{"formula": "Ta3Ir3Bi2", "sg": "Cm, no. 8", "xc": "r²SCAN+rVV10", "D_calc [g/cm³]": 15.34, "formation energy with respect to competing phases [meV per atom]": 46, "DOS(EF) [per eV per atom]": 0.56}
{"formula": "YSbS3", "sg": "Pnma, no. 62", "xc": "rev-vdW-DF2", "ΔEf [eV per atom]": -1.3}
{"formula": "GdBi3O6", "sg": "R-3m, no. 166", "xc": "r²SCAN+rVV10", "magnetic moment [μB/atom]": 0.0}
{"formula": "NbGe", "sg": "P1", "xc": "the learned potential PET-MAD, at its own relaxed structure and not DFT's", "MLIP-relaxed volume [Å^3/atom]": 17.20, "ML-potential energy of formation for structures optimised with the same potential [eV per atom]": -0.168, "energy relative to competing phases from a machine-learning potential at its own optimized geometries [meV per atom]": 288}
{"formula": "MgGa2GeN4", "sg": "Cmc21, no. 36", "xc": "r2SCAN", "D_calc [g/cm³]": 5.26, "formation energy with respect to competing phases [meV per atom]": 2, "cohesive energy (E_coh) [eV per atom]": 4.49}
{"formula": "Zn8Fe2O11", "sg": "P2, no. 3", "xc": "r²SCAN+U", "elastic shear modulus [GPa]": 45, "Young's modulus (Y) [GPa]": 121}
{"formula": "Li3Mn(CO3)2(O2)", "sg": "P-1, no. 2", "xc": "r²SCAN+U", "cell volume per atom [Å^3/atom]": 10}
{"formula": "MgAl2TiO6", "sg": "R3", "xc": "r2SCAN", "D_calc [g/cm³]": 3.97, "formation energy with respect to competing phases [meV per atom]": 43, "cohesive energy (E_coh) [eV per atom]": 6.30}
{"formula": "Cs4MnFe3O8", "sg": "C2, no. 5", "xc": "HSE06", "D_calc [g/cm³]": 5.00, "formation energy with respect to competing phases [meV per atom]": 44}
{"formula": "Be2AlGe2N5", "sg": "P21, no. 4", "xc": "r2SCAN", "magnetic moment [μB/atom]": 0.0}
{"formula": "Ag2TaSbO6", "sg": "P21/c, no. 14", "xc": "r²SCAN+rVV10", "cell volume per atom [Å^3/atom]": 12}
{"formula": "MgCoCu", "sg": "Imma", "xc": "r2SCAN", "ΔEf [eV per atom]": 0.0}
{"formula": "Mg3Mo2O6", "sg": "C2/m, no. 12", "xc": "r²SCAN+U", "cell volume per atom [Å^3/atom]": 11}
{"formula": "NaMn6O8(PO4)", "sg": "I41/acd, no. 142", "xc": "r²SCAN+U", "bulk modulus B0 [GPa]": 170}
{"formula": "GaBr2", "sg": "C2/m", "xc": "r²SCAN+rVV10", "computed minimum direct band gap [eV]": 2.54}
{"formula": "spinel Y2MgS4", "sg": "Fd-3m, no. 227", "xc": "DD-RSH-CAM with spin-orbit coupling", "computed energy gap [eV]": 3.4, "experiment": "Y2MgS4 (phase not stated): band gap = 2.38 eV (monoclinic)"}